{"compound": "GeAs2Te4", "space_group": "#166", "method": "the RPA on parting layers (on PBEsol's orbitals, with r²SCAN+D4's spacing and relaxation)", "exfoliation energy by the RPA [meV/Å²]": 17.6}
{"compound": "Bi4Mo2O11(O2)", "space_group": "#1", "method": "the RPA on parting layers (on PBEsol's orbitals, with r²SCAN+rVV10's spacing and relaxation)", "exfoliation energy by the RPA [meV/Å²]": 27.5}
{"compound": "GaGeTe", "space_group": "#166", "method": "the RPA on parting layers (on PBEsol's orbitals, with r²SCAN+D4's spacing and relaxation)", "exfoliation energy by the RPA [meV/Å²]": 14.4}
{"compound": "CdF2·2H2O", "space_group": "#119", "method": "the RPA on parting layers (on PBEsol's orbitals, with r²SCAN+D4's spacing and relaxation)", "exfoliation energy by the RPA [meV/Å²]": 82.5}
{"compound": "stibioclaudetite (SbAsO3)", "method": "the RPA on parting layers (on PBEsol's orbitals, with r²SCAN+D4's spacing and relaxation)", "exfoliation energy by the RPA [meV/Å²]": 17.3}
{"compound": "r-BS", "space_group": "R-3m", "method": "the RPA on parting layers (on PBEsol's orbitals, with rev-vdW-DF2's spacing and relaxation)", "exfoliation energy by the RPA [meV/Å²]": 14.3}
{"compound": "LiOH", "space_group": "#129", "method": "the RPA on parting layers (on PBEsol's orbitals, with r²SCAN+D4's spacing and relaxation)", "exfoliation energy by the RPA [meV/Å²]": 8.9}
{"compound": "H2Si2O3", "space_group": "#5", "method": "the RPA on parting layers (on PBEsol's orbitals, with r²SCAN+D4's spacing and relaxation)", "exfoliation energy by the RPA [meV/Å²]": 6.5}